Simulation summary

vdW-DF2 run on Pd5Mn2Si (#55), on the lattice of Mn2Ni5Si finished: DOS within ~0.4 eV of E_F = 0.622 states/eV per atom, spin polarization near E_F = -38.46 %, maximum local spin moment = 3.481 Bohr magnetons
DFT (PBEsol) run on WRu6Ti5 (Cmmm), on the lattice of WRu6Al5 finished: DOS within ~0.4 eV of E_F = 0.645 states/eV per atom, VRH shear modulus G = 132.4 GPa, E_VRH = 348.3 GPa, Voigt-Reuss-Hill Poisson ratio ν_VRH = 0.315, isotropic aggregate V_P = 6.802 km s⁻¹, v_t (polycrystal) = 3.533 km s⁻¹
rev-vdW-DF2 run on V5S4Se6 (#156) finished: DOS within ~0.4 eV of E_F = 0.657 states/eV per atom
SCAN+rVV10 run on In6Rh4Sc3Zr3 (#38), at 16 GPa finished: DOS within ~0.4 eV of E_F = 0.495 states/eV per atom
DFT (PBEsol) run on Au2PdNi3Ta2 (#24) finished: DOS within ~0.4 eV of E_F = 0.667 states/eV per atom, max. Γ phonon freq. (computed cell) = 247.6 1/cm, energy relative to the C222 ordering = -21.77 meV atom⁻¹
TM run on Mo3NbTiTa (#11) finished: DOS within ~0.4 eV of E_F = 0.967 states/eV per atom
hybrid DFT (HSE06) run on Ir2Pd2CoNi3Si4 (Fmm2), +2.25% shear strain between [010] and [100] finished: DOS within ~0.4 eV of E_F = 0.317 states/eV per atom, ΔE vs. the undeformed cell = 2.103 meV atom⁻¹, σ_shear = 2.489 GPa
DFT (r2SCAN) run on W6TaHfS12Se4 (#44), at 1 GPa finished: DOS within ~0.4 eV of E_F = 0.166 states/eV per atom
DFT (PBEsol) run on CrIrZn4 (C2/m) (remark: not the ground state) finished: DOS within ~0.4 eV of E_F = 0.444 states/eV per atom, VRH shear modulus G = 79.62 GPa, E_VRH = 203.6 GPa, max. Γ phonon freq. (computed cell) = 261.7 1/cm, maximum local spin moment = 3.053 Bohr magnetons, Voigt-Reuss-Hill Poisson ratio ν_VRH = 0.278
DFT (LDA) run on Al9Rh5Cu (#146), at 9 GPa finished: DOS within ~0.4 eV of E_F = 0.415 states/eV per atom
TM run on In4Ga2N3As3 (P3m1) finished: DOS within ~0.4 eV of E_F = 0.141 states/eV per atom
hybrid DFT (HSE06) run on Ti8AgPdZn2 (I4/mmm), +1% uniaxial strain along [001] finished: DOS within ~0.4 eV of E_F = 0.435 states/eV per atom